{"formula": "restructured, hydroxylated tetragonal-phase SrTiO3(001) slab, SrO-terminated, with OH bridging pairs of Sr and lattice OH, 6.6 OH per square nanometre swapped for Br", "case": "1.21 nm² surface cell", "xc": "rev-vdW-DF2//r²SCAN+rVV10", "remark": "a rebuilt layer, which a real surface needn't reach", "vacuum level offset between the modified and unmodified surfaces (modified minus unmodified), referenced to the bulk-like region of the slab [eV]": 2.77}